| Formula | Space group | Case | Theory | Remark | Result |
|---|---|---|---|---|---|
| ZrNbO4 | P-4m2 | - | PET-OMat-S (machine-learned potential) | - | minimum optical phonon frequency ω$_{min}$ at the Γ point (imaginary modes negative) 111.7 cm^-1 |
| LiHS | Pmc2$_1$ | -2% uniaxial strain along [010] | GGA-PBEsol | - | minimum optical phonon frequency ω$_{min}$ at the Γ point (imaginary modes negative) 35.09 cm^-1; mean clamped-ion dielectric constant 3.321; long-wavelength index of refraction (isotropic average) 1.823 |
| B1 InN | - | -1.5% biaxial strain in the (001) plane | RPBE | - | minimum optical phonon frequency ω$_{min}$ at the Γ point (imaginary modes negative) 170.0 cm^-1 |
| InAl$_2$PAs$_2$ | I$\bar{4}$m2 | - | GGA-PBEsol | - | minimum optical phonon frequency ω$_{min}$ at the Γ point (imaginary modes negative) 62.33 cm^-1 |
| GeBi$_2$Te$_4$ | - | freestanding sheet | PET-OMat-S (machine-learned potential) | - | minimum optical phonon frequency ω$_{min}$ at the Γ point (imaginary modes negative) 21.26 cm^-1 |
| HfSnO$_4$ | P4/mmm | - | GGA-PBEsol | - | minimum optical phonon frequency ω$_{min}$ at the Γ point (imaginary modes negative) -360.1 cm^-1 |
| RbAsF$_6$ | R$\bar{3}$ | - | r2SCAN meta-GGA | doubtful: two programs disagree under PBEsol | minimum optical phonon frequency ω$_{min}$ at the Γ point (imaginary modes negative) 66.45 cm^-1 |
| ZrPI | - | sheet | GGA-PBEsol | - | minimum optical phonon frequency ω$_{min}$ at the Γ point (imaginary modes negative) 88.85 cm^-1 |
| PtAg$_2$Cu$_3$ | Cm | - | EAM (force field) | - | minimum optical phonon frequency ω$_{min}$ at the Γ point (imaginary modes negative) 64.26 cm^-1 |
| GeSi$_7$ | P$\bar{4}$3m | -0.75% biaxial strain in the (001) plane | Tersoff (force field) | - | minimum optical phonon frequency ω$_{min}$ at the Γ point (imaginary modes negative) 200.9 cm^-1 |
| Cs$_2$InBiF$_6$ | Fm$\bar{3}$m | - | GGA-PBEsol | doubtful | minimum optical phonon frequency ω$_{min}$ at the Γ point (imaginary modes negative) 21.91 cm^-1 |
| half-Heusler MgCuSb | - | -0.75% biaxial strain in the (001) plane | GGA-PBEsol | - | minimum optical phonon frequency ω$_{min}$ at the Γ point (imaginary modes negative) 166.4 cm^-1 |
| zinc-blende InP | - | -2.25% uniaxial strain along [110] | optB88-vdW | - | minimum optical phonon frequency ω$_{min}$ at the Γ point (imaginary modes negative) 287.2 cm^-1 |
| Pb3Ge7 | Cm | - | PET-MAD-S 1.6 (machine-learned potential) | - | minimum optical phonon frequency ω$_{min}$ at the Γ point (imaginary modes negative) 21.91 cm^-1 |
| Li2MnO2 | Immm | - | GGA-PBEsol | not the ground state; doubtful: the run may have ended in a false, metastable or unconverged electronic or spin state | minimum optical phonon frequency ω$_{min}$ at the Γ point (imaginary modes negative) 262.7 cm^-1 |
| trigonal Cd₃SSeTe | P3m1, No. 156 | ε_biax = -1.5% in the (0001) plane | Stillinger-Weber (force field) | - | minimum optical phonon frequency ω$_{min}$ at the Γ point (imaginary modes negative) 53.99 cm^-1 |
| Cs2SnGeBr6 | P4/m | - | MACE-MPA-0 (machine-learned potential) | - | minimum optical phonon frequency ω$_{min}$ at the Γ point (imaginary modes negative) -109.7 cm^-1 |
| ThHg$_2$ | P6$_3$/mmc | -3.6% biaxial strain in the (10-10) plane | MACE-MPA-0 (machine-learned potential) | - | minimum optical phonon frequency ω$_{min}$ at the Γ point (imaginary modes negative) 42.96 cm^-1 |
| PdNiCuAg | Cm | - | SevenNet-l3i5 (machine-learned potential) | - | minimum optical phonon frequency ω$_{min}$ at the Γ point (imaginary modes negative) 91.10 cm^-1 |
| InWO$_3$ | Pm$\bar{3}$m | +1.5% uniaxial strain along [001] | PET-OMat-S (machine-learned potential) | - | minimum optical phonon frequency ω$_{min}$ at the Γ point (imaginary modes negative) 82.74 cm^-1 |
| Fe3Ge | Pm-3m | - | GGA-PBEsol | - | minimum optical phonon frequency ω$_{min}$ at the Γ point (imaginary modes negative) 172.2 cm^-1 |
| MgZnGa$_4$O$_8$ | F$\bar{4}$3m | - | SevenNet-l3i5 (machine-learned potential) | - | minimum optical phonon frequency ω$_{min}$ at the Γ point (imaginary modes negative) 118.7 cm^-1 |
| In$_6$PAs$_5$ | P3m1 | +2.4% biaxial strain in the (0001) plane, other dimensions held | PET-OMAD-S (machine-learned potential) | - | minimum optical phonon frequency ω$_{min}$ at the Γ point (imaginary modes negative) 28.62 cm^-1 |
| HgZnSeTe | R3m | -3% uniaxial strain along [0001] | Stillinger-Weber (force field) | - | minimum optical phonon frequency ω$_{min}$ at the Γ point (imaginary modes negative) 56.55 cm^-1 |